HSE06 predicts that the (001) surface of Co5Ni2 in C2/m (16.2 Å film) has a calculated electronic band gap of 0.0 eV.
rVV10 gives a neutral Mg vacancy (site 3 of 5) in Mg14AgIn in P4/mmm (32-atom cell, from the pure elements) (remark: doubtful: it includes the strain energy of another functional's geometry) a formation enthalpy of 0.6 eV.